Q: What does LDA give for ZrO₂:(Gd,F) in the polar Pca2₁ phase, 6.25% cation-site Gd and 3.12% anion-site F (stress-free, one quasi-random Zr30Gd2O62F2 cell, single domain, axis 1 the long one and 3 along the polarization as counted from fluorite) (remark: not checked against measurements)?
A: The piezoelectric charge coefficient (d33) is -3.4 pm/V, the piezoelectric charge coefficient (d31) is -0.6 pm/V, the piezoelectric charge coefficient (d32) is -2.6 pm/V, the piezoelectric charge coefficient (d15) is -1.7 pm/V, the piezoelectric charge coefficient (d24) is 9.9 pm/V and the clamped-film piezoelectric coefficient d33,f along c is -4.55 pm/V.

Task: estimate the RPBE//r2SCAN+rVV10 result for the etch step (*Si)2SiF2 → the surface without it + SiF2(g) (SiF2 leaving; once the site has reacted with 1 F2) on Si(111), with one F on each top Si atom (1.15 nm² cell) (remark: not checked against measurements; an adsorbed atom starts beneath the surface; other bonds change too).
Answer: ΔE_r for forming the adsorbed products, before they desorb 1.61 eV

Task: estimate the HSE06+D3(BJ)//r2SCAN+rVV10 result for a 2-atom Ir cluster on α-cristobalite SiO2(101) with 4.9 single silanols per nm² (unreacted with the surface) (remark: the same calculation in r2SCAN+rVV10 missed its lab check; rests on an intact structure that is metastable against reacting with the surface; the flat form isn't level).
Answer: energy of the heaped or upright form less the flat-lying form -0.25 eV

Task: estimate the transition-state theory on rev-vdW-DF2//r2SCAN+rVV10 result for the reaction Mo(CO)6 → Mo(CO)5* + CO* at a full inhibitor layer of butylphosphonic acid (bound by BuPO3H2 → PC4H10O3* + ½ H2; 5.4 per nm²) on pristine W(110) (1.48 nm² cell, gas at 10 Pa) (remark: not checked against measurements; a structure isn't fully relaxed; an inhibitor lifts off the surface, over an unknown barrier; from a constrained structure, not a true saddle; includes a rearrangement of the surface; the final products' energy is unknown; the inhibitors move aside, over an unknown barrier; with estimated vibrations).
Answer: log₁₀ of the net reaction rate per surface site (s⁻¹) at 150 °C, side reactions ignored -61.2, log₁₀ of the net reaction rate per surface site (s⁻¹) at 250 °C, side reactions ignored -50.0 and log₁₀ of the net reaction rate per surface site (s⁻¹) at 350 °C, side reactions ignored -42.3